Simulation summary

At the r2SCAN+rVV10 level, monoclinic Cs3NiO4 [P2_1/m] shows a V/N of 22.3 A^3/atom. At the r2SCAN+rVV10 level, cubic LiAgS [F-43m] shows a V/N of 17.6 A^3/atom. According to DFT-HSE06, rhombohedral CaThO3 [R3c] has a V/N of 16.0 A^3/atom. According to DFT-r2SCAN, hexagonal Mn3Ir3BeGe2 [P-62m] has a V/N of 13.7 A^3/atom.